Computed values

formula; space group; functional; DOS(E_F) [per eV per atom]
NiRhPtAl intermetallic; No. 119; r2SCAN; 0.58